Computed values

## Ga4InNAs4(11-20) [R3m, #160], 3.9-Å-thick slab
HISS results
computed E_g: 2.8 eV